Computed values

| crystal | system | method | remark | result |
|---|---|---|---|---|
| the aqueous cleavage of the Si-Si bond of SiF3-SiH3 (a cluster model of silicon) by HF2⁻ with NH4⁺ | 3 further explicit waters, etchant at 1 mol/L, its parts already together, associative path | ωB97M-V/SMD//B3LYP-D4 | this method missed its lab check; the change with temperature is unreliable | Gibbs energy barrier at 80 °C (largest rise from the reactants or any minimum reached first) 59.5 kJ/mol; log10 of the Eyring rate per bond in s⁻¹ (80 °C, 1 mol/L of preassociated etchant) 4.1 |
| the aqueous cleavage of the Si-Si bond of Si(OH)-Si at a corner of a ten-atom cage cut from silicon and capped with H, as on a (111) face (a cluster model of silicon) by acid hydrolysis with H3O⁺ | 3 further explicit waters, etchant at 1 mol/L, direct path with no adduct | ωB97M-V/SMD//B3LYP-D4 | this method missed its lab check; the change with temperature is unreliable; probably too high, as the hydronium must stay beside the bond | Gibbs energy barrier at 80 °C (largest rise from the reactants or any minimum reached first) 166.8 kJ/mol; log10 of the Eyring rate per bond in s⁻¹ (80 °C, 1 mol/L of etchant) -11.8; Gibbs energy barrier at 160 °C (largest rise from the reactants or any minimum reached first) 185.1 kJ/mol; log10 of the Eyring rate per bond in s⁻¹ (160 °C, 1 mol/L of etchant) -9.4 |
| the aqueous cleavage of the Si-N bond of SiF3-NHSiH3 (a cluster model of silicon nitride) by H3PO4 | 6 further explicit waters, etchant at 1 mol/L, associative path | ωB97M-V/SMD//B3LYP-D4 | this method missed its lab check; the change with temperature is unreliable; ωB97M-V's Si-N barriers are far below those from measured etch rates | Gibbs energy barrier at 80 °C (largest rise from the reactants or any minimum reached first) 45.1 kJ/mol; log10 of the Eyring rate per bond in s⁻¹ (80 °C, 1 mol/L of etchant) 6.2; Gibbs energy barrier at 160 °C (largest rise from the reactants or any minimum reached first) 59.9 kJ/mol; log10 of the Eyring rate per bond in s⁻¹ (160 °C, 1 mol/L of etchant) 5.7 |
| the aqueous oxidation of the Ge-Si bond of GeH(SiH3)(OH)-SiH3 (a cluster model of SiGe) by HO2⁻ | 3 further explicit waters, etchant at 1 mol/L, multistep oxidation | ωB97M-V/SMD//B3LYP-D4 | this method missed its lab check; the change with temperature is unreliable; ωB97M-V's barriers for Ge and SiGe are far above those from measured etch rates | Gibbs energy barrier at 80 °C (largest rise from the reactants or any minimum reached first, even off the path) 44.3 kJ/mol |
| Hf–O bond cleavage by F⁻ in the hafnium silicate cluster model Hf(OSiH₃)₂(OH)-OSiH₃ in aqueous solution | 3 additional explicit water molecules, 1 M etchant, pathway in which the metal first binds the incoming group | ωB97M-V/SMD//B3LYP-D4 | this method missed its lab check; the change with temperature is unreliable; the metal has fewer neighbors than in many solids, so may react far more easily than its film; the metal may hold too few waters; ωB97M-V's barriers on metals are below measured ones; forms with a further bridge, which can be much lower, were left out | Gibbs energy barrier at 80 °C (largest rise from the reactants or any minimum reached first) 64.3 kJ/mol; log10 of the Eyring rate per bond in s⁻¹ (80 °C, 1 mol/L of etchant) 3.4 |
| Ge–Si scission in SiGe by F⁻(aq) with NH₄⁺(aq) (cluster model: GeH₃-SiH₃) | direct reaction with 1 M pre-associated etchant without forming an adduct, 3 extra explicit solvent waters | ωB97M-V/SMD//B3LYP-D4 | this method missed its lab check; the change with temperature is unreliable; rough, as its top isn't a saddle; ωB97M-V's barriers for Ge and SiGe are far above those from measured etch rates | Gibbs energy barrier at 80 °C (largest rise from the reactants or any minimum reached first) 171.7 kJ/mol; log10 of the Eyring rate per bond in s⁻¹ (80 °C, 1 mol/L of preassociated etchant) -12.5 |
| the aqueous cleavage of the Si-Sb bond of Si(OH)3-SbH2 (a cluster model of antimony-doped silicon) by OH⁻ | 3 further explicit waters, etchant at 1 mol/L, associative path | ωB97M-V/SMD//B3LYP-D4 | this method missed its lab check; the change with temperature is unreliable | Gibbs energy barrier at 80 °C (largest rise from the reactants or any minimum reached first) 52.6 kJ/mol; log10 of the Eyring rate per bond in s⁻¹ (80 °C, 1 mol/L of etchant) 5.1 |
| NH₃-assisted hydrolysis of the Si–N bond in the silicon nitride cluster model Si(NH₂)₂F-N(SiH₃)₂ in aqueous solution | associative pathway, 3 additional explicit waters, etchant concentration 1 mol/L | ωB97M-V/SMD//B3LYP-D4 | this method missed its lab check; the change with temperature is unreliable; probably overstates the barrier, as another protonated group would leave first; ωB97M-V's Si-N barriers are far below those from measured etch rates | Gibbs energy barrier at 80 °C (largest rise from the reactants or any minimum reached first) 76.7 kJ/mol; log10 of the Eyring rate per bond in s⁻¹ (80 °C, 1 mol/L of etchant) 1.5 |
| aqueous Ge(OH)₃-OGe(OH)₃ + HF₂⁻ reaction (Ge–O cleavage, GeO₂ cluster model) | A-type (associative) path, +1 explicit H2O, 1 M etchant | ωB97M-V/SMD//B3LYP-D4 | this method missed its lab check; the change with temperature is unreliable; with so few waters the barrier may be far off | Gibbs energy barrier at 80 °C (largest rise from the reactants or any minimum reached first) 29.3 kJ/mol; log10 of the Eyring rate per bond in s⁻¹ (80 °C, 1 mol/L of etchant) 8.5 |
| InCl₂(H₂O)–NHIn(OH)₂(H₂O) + H2O (aqueous In–N cleavage, InN cluster model) | pure-water hydrolysis, 3 explicit water molecules added | ωB97M-V/SMD//B3LYP-D4 | this method missed its lab check; the change with temperature is unreliable; the metal has fewer neighbors than in many solids, so may react far more easily than its film; the metal may hold too few waters; ωB97M-V's barriers on metals are below measured ones; forms with a further bridge, which can be much lower, were left out | Gibbs energy barrier at 80 °C (largest rise from the reactants or any minimum reached first) 58.8 kJ/mol; log10 of the Eyring rate per bond in s⁻¹ (80 °C, in pure water) 4.2; Gibbs energy barrier at 160 °C (largest rise from the reactants or any minimum reached first) 57.4 kJ/mol; log10 of the Eyring rate per bond in s⁻¹ (160 °C, in pure water) 6.0 |
| the aqueous cleavage of the Zn-O bond of Zn(OH)(H2O)2-OGa(OH)2(H2O) (a cluster model of an oxide of In, Ga, Zn or Sn, such as IGZO or ITO) by HF with H3O⁺ | 3 further explicit waters, etchant at 1 mol/L, its parts already together, a path on which the metal first binds the new group | ωB97M-V/SMD//B3LYP-D4 | this method missed its lab check; the change with temperature is unreliable; the metal has fewer neighbors than in many solids, so may react far more easily than its film; the metal may hold too few waters; ωB97M-V's barriers on metals are below measured ones; forms with a further bridge, which can be much lower, were left out | Gibbs energy barrier at 80 °C (largest rise from the reactants or any minimum reached first) 32.5 kJ/mol; log10 of the Eyring rate per bond in s⁻¹ (80 °C, 1 mol/L of preassociated etchant) 8.1 |
| aqueous-phase attack of the H₂F₃⁻ ion that cleaves the Si–N bond of Si(NH₂)F₂-NHSiH₃ (a cluster representing silicon nitride) | associative pathway, 3 additional explicit waters, etchant concentration 1 mol/L | ωB97M-V/SMD//B3LYP-D4 | this method missed its lab check; the change with temperature is unreliable; another path, with a much lower barrier, may be taken instead; ωB97M-V's Si-N barriers are far below those from measured etch rates | Gibbs energy barrier at 80 °C (largest rise from the reactants or any minimum reached first) 45.6 kJ/mol; log10 of the Eyring rate per bond in s⁻¹ (80 °C, 1 mol/L of etchant) 6.1 |
| aqueous Ge-O scission with F⁻ as the etching species (Ge(OGeH₃)₂(OH)-OGeH₃ cluster for GeO₂) | associative pathway, 3 additional explicit waters, etchant concentration 1 mol/L | ωB97M-V/SMD//B3LYP-D4 | this method missed its lab check; the change with temperature is unreliable | Gibbs energy barrier at 80 °C (largest rise from the reactants or any minimum reached first) 84.5 kJ/mol; log10 of the Eyring rate per bond in s⁻¹ (80 °C, 1 mol/L of etchant) 0.4 |
| OH⁻-induced Si–C bond scission in Si(OH)₃–CH₃ (low-k OSG cluster model) in aqueous solution | associative pathway, 6 additional explicit waters, etchant concentration 1 mol/L | ωB97M-V/SMD//B3LYP-D4 | this method missed its lab check; the change with temperature is unreliable; B3LYP-D4 and ωB97M-V disagree, so the saddle may be misplaced | Gibbs energy barrier at 80 °C (largest rise from the reactants or any minimum reached first) 138.6 kJ/mol; log10 of the Eyring rate per bond in s⁻¹ (80 °C, 1 mol/L of etchant) -7.6 |
| aqueous-phase scission of the zirconium–oxygen bond in Zr(OH)₃-OZr(OH)₃ (a molecular model for ZrO₂) by H₃PO₄ | no additional explicit H2O molecules, 1 mol/L etchant, path in which the incoming group first binds to the metal | ωB97M-V/SMD//B3LYP-D4 | this method missed its lab check; the change with temperature is unreliable; the metal has fewer neighbors than in many solids, so may react far more easily than its film; the metal may hold too few waters; ωB97M-V's barriers on metals are below measured ones; forms with a further bridge, which can be much lower, were left out | Gibbs energy barrier at 80 °C (largest rise from the reactants or any minimum reached first, even off the path) 59.4 kJ/mol; log10 of the Eyring rate per bond in s⁻¹ (80 °C, 1 mol/L of etchant) 4.1; Gibbs energy barrier at 160 °C (largest rise from the reactants or any minimum reached first, even off the path) 60.7 kJ/mol; log10 of the Eyring rate per bond in s⁻¹ (160 °C, 1 mol/L of etchant) 5.6 |